Within r²SCAN, the (110) surface of ZnCu2SiTe2Se2 (C2) (outermost layer half a plane of Zn, subsurface Se, from the bulk band edges) is found to have an ionization potential of 5.17 eV.
Within HSE, the (001) surface of ZrIn2F6 (C2/m) (outermost layer In, subsurface 2 F, from the bulk band edges) is found to have an ionization potential of 5.53 eV.
Within HSE, the (10-1) surface of two-layer pseudowollastonite (CaSiO3) (C2/c) (outermost layer O, subsurface Ca, from the bulk band edges) is found to have an ionization potential of 8.54 eV.
Within HSE, the (111) surface of Cs2HfI6 (Fm-3m) (ending in CsI3 over Hf, from the bulk band edges) is found to have an ionization potential of 6.09 eV.
The (11-2) surface of SnCdAg2Se3S (Cm) (outermost layer Ag, subsurface S, from the bulk band edges) was studied in r²SCAN+rVV10, where its ionization potential equals 5.60 eV.
The (210) surface of rock-salt PbTe (outermost layer half a plane of PbTe, subsurface PbTe, from the bulk band edges) was studied in HSE, where its ionization potential equals 4.85 eV. As measured, PbTe (Fm-3m) has an ionisation energy of 5 eV (photoemission threshold).
Within r²SCAN+U, the (01-11) surface of MoCr2Sr3O9 (P-3m1) (outermost layer Sr3O3, subsurface Cr2MoO6, from the bulk band edges) is found to have an ionization potential of 3.21 eV.
The (100) surface of C5H9ErN2O8 (C2221) (outermost layer half a plane of H6C4, subsurface 2 H, from the bulk band edges) was studied in HSE (remark: 4f levels left out), where its ionization potential equals 8.04 eV.
Within r²SCAN, the (001) surface of Na2NbO6As (C2/c) (outermost layer half a plane of Na, subsurface O, from the bulk band edges) is found to have an ionization potential of 7.29 eV.
The (121) surface of SnPO3F (P21/c) (ending in 2 O over O, from the bulk band edges) was studied in r²SCAN+rVV10, where its ionization potential equals 6.65 eV.
Within r²SCAN, the (311) surface of ScBiBa2O6 (Fm-3m) (outermost layer half a plane of Bi, subsurface BaO3, from the bulk band edges) is found to have an ionization potential of 5.22 eV.
The (110) surface of VTi2Sr3O9 (C2/m) (outermost layer half a plane of O, subsurface SrTiO, from the bulk band edges) was studied in r²SCAN+U, where its ionization potential equals 5.48 eV.
Within r²SCAN, the (100) surface of cubic HfP2O7 (Pa-3) (outermost layer O, subsurface P, from the bulk band edges) is found to have an ionization potential of 10.04 eV.
Within HSE, the (100) surface of CaGa4O7 (C2/c) (ending in O over Ga, from the bulk band edges) is found to have an ionization potential of 8.04 eV.
The (10-10) surface of AgCaSb (P63mc) (outermost layer AgSb, subsurface 2 Ca, from the bulk band edges) was studied in r²SCAN+rVV10, where its ionization potential equals 4.16 eV.
Within HSE, the (100) surface of VNa3OS3 (Cmc21) (outermost layer Na, subsurface S, from the bulk band edges) is found to have an ionization potential of 5.96 eV.
Within r²SCAN+rVV10, the (102) surface of ZnBeTe2 (I-42d) (ending in Te over Zn2Be2Te2, from the bulk band edges) is found to have an ionization potential of 5.41 eV.
Within HSE, the (10-11) surface of rhombohedral BiBa2SbO6 (outermost layer half a plane of Bi, subsurface O, from the bulk band edges) is found to have an ionization potential of 3.78 eV.
Within r²SCAN, the (10-1) surface of Ca4GeN4 (P21/c) (ending in Ge over N, from the bulk band edges) is found to have an ionization potential of 4.10 eV.
Within HSE, the (100) surface of Tl2Zn(SO4)2·6H2O (P21/c) (outermost layer O, subsurface O and TlH, from the bulk band edges) is found to have an ionization potential of 7.65 eV.
Within HSE, the (010) surface of Bi2Si2O7 (C2/m) (outermost layer Bi, subsurface 2 O, from the bulk band edges) is found to have an ionization potential of 6.03 eV.
The (110) surface of Lu2Ti2O7 (C2/m) (ending in O over O and Lu, from the bulk band edges) was studied in HSE, where its ionization potential equals 8.30 eV.
The (010) surface of mullite-type Ga4Bi2O9 (outermost layer Bi (out of BiGa), subsurface 2 O, Ga (out of BiGa), O, O, Ga2O, O, O, BiGa, 2 O, 2 O, BiGa and O, from the bulk band edges) was studied in r²SCAN, where its ionization potential equals 6.24 eV.
The (110) surface of MoCaO4 (I41/amd) (outermost layer 2 O, subsurface CaMo, from the bulk band edges) was studied in r²SCAN, where its ionization potential equals 8.24 eV.
Within HSE, the (001) surface of calcium ferrite-type MgAl2O4 (Pnma) (ending in O over O and Mg, from the bulk band edges) is found to have an ionization potential of 8.42 eV.
The (11-20) surface of CuPt-ordered Ga2AsP (R3m) (ending in Ga2AsP over Ga2AsP, from the bulk band edges) was studied in r²SCAN, where its ionization potential equals 5.20 eV.
The (010) surface of Al2Sr5As6 (Pbam) (outermost layer Sr, subsurface Sr and As, from the bulk band edges) was studied in r²SCAN+rVV10, where its ionization potential equals 1.86 eV.
The (001) surface of Bi6MgNb3O18 (P1) (ending in 2 O over 2 Bi, from the bulk band edges) was studied in HSE, where its ionization potential equals 5.70 eV.
The (31-1) surface of TaInSr2O6 (C2/m) (outermost layer O, subsurface O and O, from the bulk band edges) was studied in r²SCAN, where its ionization potential equals 6.78 eV.
Within HSE, the (100) surface of TaInBa2O6 (Fm-3m) (outermost layer InTaO4, subsurface O, from the bulk band edges) is found to have an ionization potential of 6.87 eV.
Within HSE, the (101) surface of K2MnF4 (I4/mmm) (ending in half a plane of F over K, from the bulk band edges) is found to have an ionization potential of 5.18 eV.
Within r²SCAN, the (001) surface of AgMn(PO4)2 (C2/m) (ending in half a plane of Ag over O, from the bulk band edges) is found to have an ionization potential of 6.50 eV.